crystal & symmetry & functional & ΔH$_{f}$ [eV/atom] & measured \\
\hline
RuPtAl2 & P4/mmm & r²SCAN & -0.98 & - \\
PaH (protactinium hydride) & Fm$\bar{3}$m & PBEsol & -0.11 & - \\
NaC$_{4}$ (sodium carbide) & Pmma & r2SCAN+rVV10 & 0.07 & - \\
K$_{2}$CdSnTe$_{4}$ (potassium cadmium tin telluride) & I$\bar{4}$2m & r2SCAN+rVV10 & -0.79 & - \\
ScV$_{4}$C$_{4}$H & I4/m & r²SCAN & -0.64 & - \\
HfMnCo$_{4}$ intermetallic & F$\bar{4}$3m & r²SCAN & -0.27 & - \\
Zn$_{2}$TaN$_{3}$ (zinc tantalum nitride) & Imm2 & r²SCAN & -0.69 & - \\
Mg$_{3}$AlHfTi$_{3}$N$_{8}$ & R$\bar{3}$m & PBEsol & -1.49 & - \\
CaUF6 & P31m & r2SCAN+U & -4.08 & - \\
Hg$_{2}$GeTe$_{4}$ & Pmn2$_{1}$ & r2SCAN+rVV10 & -0.11 & - \\
Cu3As & Pmmn & r²SCAN & 0.06 & Cu3As (phase not stated): formation enthalpy -2.8 kcal/mol (298 K) \\
Li$_{3}$Mg$_{3}$Pd$_{3}$Si$_{2}$P & Imm2 & r²SCAN & -0.54 & - \\